Within r²SCAN+rVV10 on rev-vdW-DF2 geometries, an ordered monolayer of the thiol C11H24S (R-SH → RS* + ½ H2, R = undecyl) on bare Ta(110) (remark: this kind of calculation missed its lab check) is found to have a packing density with the lowest energy per molecule among 3.72, 4.35 and 5.21 of 3.72 molecules/nm².
Within rev-vdW-DF2, an ordered monolayer of the phosphonic acid C12H27O3P (R-PO(OH)2 → RPO3* + H2, R = dodecyl) on adsorbate-free Ni(111) surface (remark: this kind of calculation missed its lab check) is found to have a packing density with the lowest energy per molecule among 3.21, 3.85 and 4.81 of 3.21 molecules/nm².
Within r²SCAN+rVV10 on rev-vdW-DF2 geometries, an ordered monolayer of the carboxylic acid C9H18O2 (R-COOH → RCOO* + ½ H2, R = octyl) on clean NiAl(110) surface (remark: this kind of calculation missed its lab check) is found to have a most favorable packing density by energy per molecule (3.46 or 4.33) of 4.33 molecules/nm².